LDA gives niobium substituting for hafnium (next to 4 Se and 2 Te) in ordered Hf0.75Zr0.25Se1.25Te0.75 (P1) (1 in 6) (remark: doubtful: it includes the strain energy of another functional's geometry) a substitution energy of 1.70 eV.
SOGGA gives cobalt substituting for iron in FeAlGe (P4_2/mmc) (1 in 8) (remark: doubtful: it includes the strain energy of another functional's geometry) a substitution energy of -0.22 eV.
r2SCAN gives bismuth substituting for silicon in HfPdSi (Pnma) (1 in 8) a substitution energy of 2.54 eV.
PET-MAD-S 1.6 (machine-learned potential) gives fluorine substituting for carbon in Sc3CP (Cmcm) (1 in 6) a substitution energy of -3.55 eV.
PET-OMat-S (machine-learned potential) predicts that Pt substituting for Pd in V6PdSb (Pm-3) (1 in 4) has a substitution energy of -1.31 eV.
PET-MAD-S 1.6 (machine-learned potential) gives zirconium substituting for titanium in Ti2WNi (Fm-3m) (1 in 16) a substitution energy of 0.51 eV.
PET-OMat-S (machine-learned potential) gives Y substituting for La (15-fold site) in La3AlO (Cmcm) (1 in 18) a substitution energy of -0.11 eV.
HSE06 predicts that bismuth substituting for molybdenum in TaWMo2N4 (P-3m1) (1 in 8) has a substitution energy of 6.40 eV.
PBEsol predicts that titanium substituting for hafnium in Hf2NbC3 (P-3m1) (1 in 8) has a substitution energy of 0.41 eV.
LDA gives magnesium substituting for arsenic in AsOF (P2_1/c) (1 in 8) (remark: doubtful: it includes the strain energy of another functional's geometry) a substitution energy of -2.15 eV.
HSE06 predicts that cadmium substituting for boron (4-fold site) in MgB4 (Pnma) (1 in 32) (remark: doubtful: it includes the strain energy of another functional's geometry) has a substitution energy of 5.94 eV.
HSE06 gives lithium substituting for cadmium (site 1 of 5) in Cd5ZnS6 (Pm) (1 in 20) a substitution energy of 0.86 eV.
PBEsol predicts that In substituting for Ag in AgCu6 (I4/mmm) (1 in 5) has a substitution energy of -0.14 eV.
HSE06 gives bismuth substituting for selenium in Ag2HgGeS2Se2 (Fmm2) (1 in 8) (remark: doubtful: it includes the strain energy of another functional's geometry) a substitution energy of 1.77 eV.
PET-OMat-S (machine-learned potential) gives titanium substituting for aluminum (next to 6 Al and 8 Ru) in Ru2Al3 (I4/mmm) (1 in 15) a substitution energy of -0.51 eV.
PBEsol gives silver substituting for copper in Sc5Fe2Cu (Fmmm) (1 in 4) a substitution energy of -0.22 eV.
SevenNet-l3i5 (machine-learned potential) gives P substituting for N (next to 1 Cr) in LaZr2CrN4 (P21/m) (1 in 16) a substitution energy of 1.59 eV.
r2SCAN gives Se substituting for S (next to 4 Ba and 2 La) in Ba5La3S8 (R-3m) (1 in 16) a substitution energy of 0.29 eV.
HSE06 gives bismuth substituting for germanium (4-fold site) in Ba2AuIn4Ge3 (C222) (1 in 9) a substitution energy of -0.03 eV.
PET-OMat-S (machine-learned potential) gives manganese substituting for iridium in Ti2IrSi2 (C2/m) (1 in 6) a substitution energy of 0.87 eV.
r2SCAN+rVV10 gives silver substituting for palladium (next to 6 Pd and 8 Sc) in Sc4RhPd3 (P4/mmm) (1 in 12) a substitution energy of 1.31 eV.
OFR2 gives Hg substituting for Al (6-fold site) in Ca3Mg2Al7 (C2/m) (1 in 21) (remark: doubtful: it includes the strain energy of another functional's geometry) a substitution energy of -0.02 eV.
PBEsol predicts that platinum substituting for bismuth in Bi2O2Te (I4/mmm) (1 in 10) has a substitution energy of 1.73 eV.
r2SCAN+SOC gives hafnium substituting for antimony in enargite-type Cu3SbS4 (1 in 4) (remark: doubtful: it includes the strain energy of another functional's geometry) a substitution energy of -4.01 eV.
TPSS gives bromine substituting for chlorine in SrHOCl (P6_3mc) (1 in 8) (remark: doubtful: it includes the strain energy of another functional's geometry) a substitution energy of 0.42 eV.
r2SCAN+rVV10 gives Ga substituting for Si in Y3FeAl3Si2 (P-62m) (1 in 6) a substitution energy of 0.42 eV.
HSE06 gives zinc substituting for palladium (4-fold site) in YPd3Al2 (P6_3/mmc) (1 in 24) (remark: doubtful: it includes the strain energy of another functional's geometry) a substitution energy of 1.72 eV.
r2SCAN predicts that strontium substituting for calcium in CaPd4Bi2 (P4_2/mnm) (1 in 4) has a substitution energy of -0.17 eV.
HSE06 predicts that sulfur substituting for oxygen (site 1 of 4) in Zn2Si3O8 (C2/m) (1 in 24) has a substitution energy of 3.25 eV.
HSE06 predicts that tantalum substituting for tungsten in HfW2O8 (P-3m1) (1 in 6) (remark: doubtful: it includes the strain energy of another functional's geometry) has a substitution energy of 0.43 eV.
HSE06 predicts that antimony substituting for sulfur in chalcopyrite CuGaS2 (1 in 16) (remark: doubtful: it includes the strain energy of another functional's geometry) has a substitution energy of 2.54 eV.
HSE06 gives aluminum substituting for zinc (site 1 of 3) in Sr2Pt3Zn4In (C222) (1 in 12) a substitution energy of -0.73 eV.